Formula, Symmetry, Functional, Result
SnGaCsS4, P2_1/m, r²SCAN+rVV10, quadrupole coupling size (Ga) 10.7 MHz; highest NQR line (Ga) 5.82 MHz; field gradient Vzz (Sn) -8.96 ×10²¹ V/m²; field gradient's asymmetry (Sn) 0.46
NiCaAs2, I4/mmm, r²SCAN, states at the Fermi level per eV per atom of its element (Ca 3d) 0.29; states at the Fermi level per eV per atom of its element (Ni 3d) 0.71; states at the Fermi level per eV per atom of its element (As 4s) 0.019; states at the Fermi level per eV per atom of its element (As 4p) 0.43
C12H8Cl2O9Pb2S2, P-1, r²SCAN+rVV10, formation energy -0.59 eV/atom
LaNiPtGa2, P4/nmm, r²SCAN, "electrons per atom (filled shells, Pt 5d) 8.9; band centre from the Fermi level (filled shells, Pt 5d) -3.66 eV; electrons per atom (filled shells, Ga 4s) 1.2; band centre from the Fermi level (filled shells, Ga 4s) -6.60 eV; electrons per atom (filled shells, Ga 4p) 2.2; band centre from the Fermi level (filled shells, Ga 4p) -3.01 eV"
Sc8C3NS4, R-3m, r²SCAN, resistivity times mean free path along worst axis 35.1 ×10⁻¹⁶ Ω m²
SrBa2Sb2, P-3m1, r²SCAN+rVV10, gap slope with pressure -75.4 meV/GPa; computed gap slope with log volume 2.23 eV; hydrostatic bulk modulus 29.5 GPa
AuScSi, P6_3mc, r²SCAN, bulk modulus 123 GPa
CeLaH2Cl4, P-6m2, HSE, computed band gap 4.34 eV
Ca2Ag3Sn, Fmmm, r²SCAN, width of hyperbolic range 0.00 eV; mean interband ε2 from 800 to 2500 nm 36
CrCdCs2Cl6, I4/mmm, r²SCAN+U+rVV10, magnetisation 0.17 T
RuSr4O6, R-3c, r²SCAN, quadrupole coupling size (O) 4.23 MHz; highest NQR line (O) 1.21 MHz
Pd5InSi, P4/mmm, r²SCAN, states at the Fermi level per eV per atom of its element (Pd 4d) 0.16; states at the Fermi level per eV per atom of its element (In 5s) 0.14; states at the Fermi level per eV per atom of its element (In 5p) 0.21; states at the Fermi level per eV per atom of its element (Si 3p) 0.38